(2×1) Si(100) with one chlorine atom chemisorbed on each atom of the surface dimers, etch step (*Si)2(*SiCl)SiCl + ClF(g) → (*Si)2SiClF + *SiCl2 (ClF breaking the Si-Si dimer bond), periodic slab with a lateral area of 1.18 nm² / HSE06-D3(BJ)//r²SCAN+rVV10 with a ωB97M-V cluster correction (remark: not checked against measurements; the molecule's second half may instead land elsewhere or escape) / reaction energy from separated reactants to product -3.86 eV
Al7BN8 (space group Cm), K on Al's site, an ordered alloy, on the 4b site with 4 N neighbours at a mean 1.90 Å / r2SCAN (remark: this charge state isn't settled) / closest potassium–nitrogen distance, charge state +4 2.43 Å / K displacement from the ideal lattice site, charge state +4 1.83 Å / closest potassium–nitrogen distance, charge state +3 2.52 Å / K displacement from the ideal lattice site, charge state +3 1.57 Å / closest potassium–nitrogen distance, charge state -1 2.28 Å / K displacement from the ideal lattice site, charge state -1 0.36 Å